With optB88-vdW, we obtain for MgHgZn3Te5 [R3m] an atomic volume of 31.6 Å³/atom.
With PBEsol, we obtain for MnRu3Ga2 [P-3m1] (at the lattice parameters of MnNi3Ga2) a calculated VBM–CBM gap of 0.00 eV.
Calculations on Na2CdSnS4 [I-4] with vdW-DF3-opt1 yield a ΔE_f of -0.88 eV/atom.
With RS-DDH, we obtain for Al6P5As [P-4m2] a calculated minimum direct band gap of 2.192 eV.